compound; case; functional; remark; result
parallel bilayer of GaSe-type AlS on HfS2 sliding from AbC AbbA to AbC BccB stacking; stacking notation starts at the bottom, capitals mark anions, common in-plane lattice imposed on the layers; LDA; not checked against measurements; "lattice constant 3.538 Å; change in the electrostatic potential jump, upper minus lower vacuum -79.5 mV; magnitude of ΔP_2D/2 on switching (out-of-plane dipole per unit area) 0.352 pC/m; ΔEs per unit cell, starting from AbC AbbA stacking 22.63 meV per unit cell; interlayer sliding barrier per unit area leaving AbC AbbA stacking 2.088 meV/Å²; sliding barrier out of AbC BccB stacking 4.70 meV per unit cell"
an α-In2Se3-type monolayer of AlInSe2Te (Se-Al-Te-In-Se from the bottom); relaxed from a polar start, fourfold metal below and sixfold above; PBEsol; "not checked against measurements; the polar form is unstable; another form is lower than the polar one"; lattice constant 3.978 Å
AbbA BaaB AccA CaaC-stacked 4-layer GaSe; registry given bottom first, anions in caps; LDA; not checked against measurements; "lattice constant (fixed at the monolayer value) 3.706 Å; potential step (top vacuum minus bottom vacuum) -30.2 mV; OOP 2D polarization (positive when pointing up) -0.267 pC/m"
α-In2Se3-type monolayer of GaInSe2Te with Se-Ga-Te-In-Se stacking from the bottom; geometry optimized from a polar guess, CN 4 metal at the bottom and CN 6 metal at the top; LDA; "not checked against measurements; another form is lower than the polar one"; lattice constant 3.951 Å
bilayer of MoSiGeN4 (N-Ge-N-Mo-N-Si-N from the bottom) on MoSi2N4 sliding from AbBcBbA BaAcAaB to AbBcBbA CbBaBbC stacking; stacking notation starts at the bottom, capitals mark anions, common in-plane lattice imposed on the layers; rev-vdW-DF2; not checked against measurements; "lattice constant 2.928 Å; change in the electrostatic potential jump, upper minus lower vacuum -84.2 mV; magnitude of ΔP_2D/2 on switching (out-of-plane dipole per unit area) 0.373 pC/m; peak interlayer shear stress (out of AbBcBbA BaAcAaB stacking) 999 MPa"
parallel MgCl2-on-ZrS2 heterobilayer sliding from the AbC AbC to the AbC BcA configuration; stacking notation starts at the bottom, capitals mark anions, common in-plane lattice imposed on the layers; LDA; not checked against measurements; "lattice constant 3.590 Å; change in the electrostatic potential jump, upper minus lower vacuum -64.7 mV; magnitude of ΔP_2D/2 on switching (out-of-plane dipole per unit area) 0.287 pC/m; barrier to interlayer sliding from the AbC AbC stacking order 17.25 meV per unit cell; energy barrier per unit area for interlayer sliding away from AbC AbC stacking 1.545 meV/Å²; sliding barrier out of AbC BcA stacking 4.52 meV per unit cell"
a bilayer of MoSSe (Se-Mo-S from the bottom) on MoSSe (S-Mo-Se from the bottom) sliding from AbA BcB to AbA CaC stacking; under a vertical pressure of 1 GPa, sites lettered from the bottom, anions in capitals; optB86b-vdW; not checked against measurements; "lattice constant (fixed at the monolayer value) 3.225 Å; change in the electrostatic potential jump, upper minus lower vacuum 99.7 mV; magnitude of ΔP_2D/2 on switching (out-of-plane dipole per unit area) 0.441 pC/m; 2D elastic coefficient C11 for an individual layer 127.1 N/m; 2D elastic coefficient C12 for an individual layer 28.4 N/m"
bilayer of GaSe-type Ga2SSe (Se-Ga-Ga-S from the bottom) on ZrS2 sliding from AbC AbbA to AbC BccB stacking; stacking notation starts at the bottom, capitals mark anions, common in-plane lattice imposed on the layers; r²SCAN+rVV10; not checked against measurements; "lattice constant 3.670 Å; in-plane biaxial strain of the ZrS2 layer -0.18 %; biaxial strain of the GaSe-type Ga2SSe (Se-Ga-Ga-S from the bottom) layer 0.16 %; magnitude of the electrostatic potential step across a lone GaSe-type Ga2SSe layer on this lattice 0.215 V; change in the electrostatic potential jump, upper minus lower vacuum -27.7 mV; magnitude of ΔP_2D/2 on switching (out-of-plane dipole per unit area) 0.123 pC/m"
bilayer of BiTeI (I-Bi-Te from the bottom) on BiTeI (Te-Bi-I from the bottom) sliding from AbC AbC to AbC BcA stacking; registry given bottom first, anions in caps; rev-vdW-DF2; not checked against measurements; lattice constant (fixed at the monolayer value) 4.354 Å